r2SCAN ΔSCF on r2SCAN+rVV10 geometries run on bare monoclinic HfO2(001), surface Hf atom (bonded to 6 O and H; 1.0 Å below the adsorbate-free surface's top heavy atom) beside reacted Si2H6 (split into H5Si2 (on Hf and O) and H (on Hf)), coverage 0.95 per nm² (remark: its lab check passed, but had no case like this; the surface is metastable, as it has a lower form; its calibration, in a metal, may not carry over; other products may be lower; less sure for a transition metal in a compound) finished: core-level Hf 4f7/2 binding energy (from the vacuum level of the adsorbate-free surface, calibrated to one measured line) = 21.88 eV